In2Ga4PSb5 (Cm, #8) by PET-OMat-S (machine-learned potential) -> Θ_D (elastic) 236.2 K
Cr2InC (R3m) by r²SCAN -> Θ_D (elastic) 536.9 K
MnRhNiAl (Pmmm, #47) by GGA-PBEsol -> Θ_D (elastic) 436.3 K
SrLi2Ni (Cmcm, #63), at the lattice parameters of SrLi2Pd by GGA-PBEsol -> Θ_D (elastic) 248.6 K
LiHg2AlSe4 (I-4, #82) by GGA-PBEsol -> Θ_D (elastic) 181.8 K
Ir4SiGe (Pmn21), on the lattice of Co4SiGe by r²SCAN -> Θ_D (elastic) 541.0 K
Sc2HfIn (P4/mmm, #123) by HSE -> Θ_D (elastic) 302.2 K
MgTaRu2 (P4/mmm, #123) by PBEsol+SOC -> Θ_D (elastic) 389.0 K